formula  symmetry  system  method  remark  result
Mo3PtB4  Pmmm  +1.5% uniaxial strain along [100]  rSCAN  -  reflectivity at 589 nm 60.08 %; refractive index at a wavelength of 589 nm 3.202; extinction coefficient κ (λ = 589 nm) 3.799; refractive index at a wavelength of 193 nm 2.080; extinction coefficient κ (λ = 193 nm) 2.311
TiNbN  P4/nmm  on the lattice of ZrNbN  HSE06  -  elastic modulus C33 296.1 GPa; elastic modulus C44 74.25 GPa; ν_H 0.263; longitudinal sound velocity v_l (polycrystalline) 6.072 km s⁻¹; shear sound speed (polycrystalline) 3.444 km s⁻¹; elastic Debye temperature θ_D 469.9 K
Nb3Al4  I4/mmm  -  PET-OMAD-S (machine-learned potential)  -  mean atomic volume 16.7 Å3/atom
C16H11BrO  P21/c  at 3 GPa  rVV10  doubtful: the cell isn't fully relaxed  m_e* 4.37 m₀
Ir4MgZnAl2  I4/mmm  -  HSE06  -  electronic DOS in a window of about ±0.2 eV centered on the Fermi energy 0.195 states/eV per atom
PdNi7Ge4  P-3m1  -  HSE06  -  mean atomic volume 11.9 Å3/atom
Ni8CuRhAl10  I4/mmm  -  PET-OMat-S (machine-learned potential)  -  mean atomic volume 12.3 Å3/atom
Ba3CaAg4Se2Te2F4  I4mm  +2.4% biaxial strain in the (001) plane  PBEsol  -  calculated smallest direct gap 1.035 eV